Q: What does r2SCAN+rVV10 give for La3YTe4O4 [C2, monoclinic] (remark: doubtful: it includes the strain energy of another functional's geometry)?
A: The formation energy referenced to the Cmce phases of LaTeO and YTeO is 5.437 meV/atom.